With r²SCAN, we obtain for Mg₂Ni₆Si₅ in Pm3̄ a compression modulus of 166 GPa.

Calculations on Mn₂GeWO₆ in P1 with r²SCAN+U yield a compression modulus of 166 GPa.

Calculations on Ba₂Zn₁₁Mn₂As₂Te₆Se₆ in P4̄m2 with r²SCAN+rVV10 yield a compression modulus of 56 GPa.

With r²SCAN+U, we obtain for CoMnF₆ in C2/c a compression modulus of 29 GPa.

Calculations on ZnMo₂O₇ in P1 with r²SCAN yield a compression modulus of 55 GPa.

Calculations on Mn2Al4Si5O18 in Cccm with r²SCAN+U yield a compression modulus of 135 GPa.

Calculations on YRhSb in P6₃mc with r²SCAN yield a compression modulus of 109 GPa.

Calculations on LiAuSe2 in C2/m with r²SCAN+rVV10 yield a compression modulus of 42 GPa.